Simulation summary

Task: estimate the r2SCAN shifted to the HSE06 gap result for PdClF₂ (space group P1).
Answer: RI at 589 nm (vibration direction 49° from a) 3.09, refractive index at 589 nm in a direction 24° from the b axis 3.54 and RI at 589 nm (22° from the c axis) 4.65